* amorphous SiOₓ (x = 1.5) containing one interstitial Rh atom, q = +3, midgap Fermi level, mean over the most stable site in each supercell: PBEsol on r2SCAN geometries (remark: not checked against measurements; the glass is a bond-switching model; the glass settled further in some cells) E_sol (ref. bulk Rh) 6.77 eV, formation energy with μ_Rh set to the energy of an isolated Rh atom 0.10 eV
* NbN [P-6m2], Ag on Nb's site, rich limits set by the pure elements or spontaneous vacancies, ignoring other compounds: PBEsol on r2SCAN geometries (remark: not checked against measurements) dissolution energy of Ag from bulk Ag (Nb-rich) 4.92 eV, dissolution energy of Ag from bulk Ag (N-rich) 2.26 eV